Computed values

| Formula | Case | Functional | Remark | Result |
|---|---|---|---|---|
| thermal ALD of CoSi on Co/Si-terminated CoSi(100) from Co(iPr-dad)2, then SiH4, then H2 | doses: 10 Pa for 2 s then 100 Pa for 10 s then 100 Pa for 10 s, with 5 s purges, iPr-dad: 1,4-diisopropyl-1,4-diazabutadiene | a mean-field microkinetic model on RPBE//rev-vdW-DF2 (worse than guessing on published processes) | this model missed its lab check; growth from the precursor alone may be false; the model has no sink for the precursor's carbon, so any that stays limits growth; no growth of CoSi; that may be false, as this functional puts deposition too far uphill | net Co gain per ALD cycle at a substrate temperature of 100 °C 0.00 atoms/nm²; net Si gain per ALD cycle at a substrate temperature of 100 °C 0.00 atoms/nm²; net Co gain per ALD cycle at a substrate temperature of 200 °C 0.00 atoms/nm²; net Si gain per ALD cycle at a substrate temperature of 200 °C 0.00 atoms/nm²; net Co gain per ALD cycle at a substrate temperature of 300 °C 0.00 atoms/nm²; net Si gain per ALD cycle at a substrate temperature of 300 °C 0.00 atoms/nm² |
| interstitial N atom at the asymmetric Σ75 interface joining (3 -4 0) and (2 -11 10) faces of fcc Cu grains, 52.2° misorientation | site ranked 82 of 90 from the most stable by a learned potential, 1.04 solute atoms per nm² | r2SCAN meta-GGA | - | shortest N–Cu interatomic distance 1.88 Å; net atomic charge of the N solute from Bader analysis -1.17 e; V_Vor of solute N 8.4 Å3 |